Calculated properties

* the aqueous cleavage of the Si-N bond of Si(NH2)3-NH2 (a cluster model of silicon nitride) by water, 1 further explicit water, in pure water, associative path: B3LYP-D4/C-PCM (remark: this method missed its lab check; ωB97M-V's Si-N barriers are far below those from measured etch rates) G(top) − G(bottom) at 25 °C for the two points that set the ωB97M-V barrier 92.4 kJ/mol
* NH3-assisted hydrolysis of the Si–O bond in the SiO2 cluster model Si(OSiH3)(OH)F-OSiH3 in aqueous solution, 3 further explicit waters, etchant at 1 mol/L, associative path: B3LYP-D4/C-PCM (remark: this method missed its lab check) G(top) − G(bottom) at 25 °C for the two points that set the ωB97M-V barrier 50.5 kJ/mol